Calculated properties

In2Se5 (I4/m), (100) surface, 10.9 Å film by r²SCAN => electron affinity 4.62 eV
2H delafossite CuAlO₂(101̄0) slab, 9.9 Å film by r2SCAN+D3(BJ) => electron affinity 3.07 eV
ScTe₄, (100) slab, about 13 Å thick by HSE06 (remark: doubtful: this k-mesh is coarse for a metal) => electron affinity 4.78 eV
Sc₂Ge₂Se₅(010) slab (#8), 8.2 Å film by HSE06 => electron affinity 3.42 eV
Sn2S3Se, sheet by r²SCAN => electron affinity 5.23 eV
RbGdTe₄(100) slab (#125), 6.8 Å film by HSEsol => electron affinity 3.77 eV
CdZn₃S₂Se₂(010) slab (#8), 7.9 Å film by PBEsol => electron affinity 3.92 eV
Ba2SrSn2Sb4 (C2/m), (010) surface, 10.7 Å film by r²SCAN => electron affinity 3.09 eV
ordered MoSe₁.₅Te₀.₅ (#6), isolated sheet, 1 layer by rVV10 (remark: doubtful) => electron affinity 5.23 eV
AlNbO₄(001) slab (#13), 7.3 Å film by TASK => electron affinity 3.04 eV
Cs₂KI₃, (112̄0) slab, about 10 Å thick ({110} on the underlying cubic axes), with Na for the outermost Cs by HSE06 => electron affinity 2.14 eV
GaAl₂PSb₂(010) slab (#8), 4.2 Å film by LDA => electron affinity 3.72 eV
LuH₂Br, isolated sheet by r²SCAN => electron affinity 3.01 eV
CsZnI3 (C2/m), (001) surface, 12.3 Å film by HSE06 => electron affinity 2.01 eV
Sr₂GeO₄(010) slab (#70), 7.8 Å film by PBEsol => electron affinity 2.90 eV
ZnHfN₂(110) slab (#122), 5.0 Å film by EV93 => electron affinity 2.40 eV
NaBC (P63/mmc), (11-20) surface, 7.0 Å film by optB88-vdW => electron affinity 1.70 eV
Ba₂Cu₂HfS₅(010) slab (#12), 3.9 Å film by PBEsol => electron affinity 2.83 eV
Ca₂Cu₂PAs(112̄0) slab (#187), 4.1 Å film by optB86b-vdW => electron affinity 3.21 eV
LiBiF₄(101) slab (#88), 14.3 Å film by r2SCAN+D4 => electron affinity 1.53 eV
Y₂CBr₂ (#166), isolated sheet, 2 layers by optB88-vdW => electron affinity 5.19 eV
Rb₂NaNiF₆(110) slab (#225), 11.8 Å film by r²SCAN => electron affinity 6.16 eV
AcScTeO₆(112̄0) slab (#149), 10.7 Å film by LDA => electron affinity 4.42 eV
ScInS2, (11-20) film, about 7 Å thick (on the ordered crystal's own axes), with Te for the outermost S by LDA => electron affinity 4.18 eV
Cs₃AgF₄(100) slab (#71), 10.1 Å film by WC => electron affinity 1.13 eV
Sr₂NF, (001) slab, about 13 Å thick, with Cl for the outermost F by SG4 => electron affinity 1.75 eV
Cd₂OTe(110) slab (#122), 4.1 Å film by PBEsol => electron affinity 3.82 eV
KAuBr₃, (100) slab, about 11 Å thick (on the ordered crystal's own axes) by r²SCAN => electron affinity 5.07 eV
CdHg2Zn2Te5 (I-4m2), (100) surface, 6.7 Å film by r²SCAN => electron affinity 3.94 eV
MgCdZnS₃(101̄0) slab (#186), 6.9 Å film by r²SCAN => electron affinity 3.91 eV
Cd₄MnS₄Se(100) slab (#82), 9.2 Å film by HISS => electron affinity 3.74 eV
Ba2AgSbO6 (I4/m), (100) surface, 8.4 Å film by PBEsol => electron affinity 5.45 eV